Calculations on hexagonal Ag2SbTe (P-6m2) with HSE06 hybrid DFT (remark: doubtful) yield a mean Fermi velocity of 8.830 10⁵ m/s. Calculations on monoclinic MoPt (P21/m) with GGA-PBEsol (remark: doubtful) yield a mean Fermi velocity of 4.108 10⁵ m/s. Calculations on cubic CaAg2In (Fm-3m) with TM (remark: doubtful) yield a mean Fermi velocity of 7.784 10⁵ m/s. With DFT-LDA, we obtain for cubic La3Al (Pm-3m) (remark: doubtful) a mean Fermi velocity of 3.323 10⁵ m/s.